Calculated properties

C2H5 overlayer on the Al/Cu-terminated θ-CuAl2(101) surface, periodic surface cell of 1.41 square nanometres; rev-vdW-DF2; Φ(θ = 4.3 nm⁻²): 3.95 eV; mean atoms-in-molecules (Bader) net charge per adsorbate at 4.3 per square nanometre: -0.67 e; Φ(θ = 5.0 nm⁻²): 4.04 eV; mean atoms-in-molecules (Bader) net charge per adsorbate at 5.0 per square nanometre: -0.66 e; Φ(θ = 6.4 nm⁻²): 4.04 eV; mean atoms-in-molecules (Bader) net charge per adsorbate at 6.4 per square nanometre: -0.66 e